First-principles data

When a neutral Mn-on-Pd antisite in MnPdO4 (P21/c) (36-atom cell, from the pure elements) is calculated with DFT-HSE06 (remark: doubtful: it includes the strain energy of another functional's geometry), the formation energy E_f is -4.04 eV.